First-principles data

According to DFT-HSE06, InSbTe3 [R3m, rhombohedral] has a computed VBM–CBM gap of 0.3 eV.

At the DFT-HSE06 level, Mg2TaN3 [C2/c] shows a computed VBM–CBM gap of 1.6 eV.

At the DFT-HSE06 level, Ca3SbH9B2 [P2_1, monoclinic] shows a computed VBM–CBM gap of 2.6 eV.

According to DD-r²SCANH with spin-orbit coupling, monoclinic BiBa2SbO6 has a computed VBM–CBM gap of 3.2 eV.

At the DFT-r2SCAN level, Zn(SeCN)2 [P212121] shows a computed VBM–CBM gap of 3.9 eV.

Measurements on MnF2 (phase not stated) find a band gap of 9.9 eV (polymorph uncertain). At the r²SCAN+U level, MnF2 [Fm-3m, cubic] shows a computed VBM–CBM gap of 4.1 eV.

According to DFT-HSE06, AlIn2F9 [P321, trigonal] has a computed VBM–CBM gap of 7.0 eV.

At the DFT-HSE06 level, VBaLiO4 [I-4, tetragonal] shows a computed VBM–CBM gap of 5.5 eV.

According to optB86b-vdW, Ta3NbC2S4 [P3m1] has a computed VBM–CBM gap of 0.0 eV.

According to DD-r²SCANH with spin-orbit coupling, LiCu3Te2 [R-3m] has a computed VBM–CBM gap of 1.2 eV.

According to DFT-HSE06, InTeI [Pmn2_1, orthorhombic] has a computed VBM–CBM gap of 2.3 eV.

According to DFT-HSE06, olivine-type Mg2SiS4 has a computed VBM–CBM gap of 4.0 eV.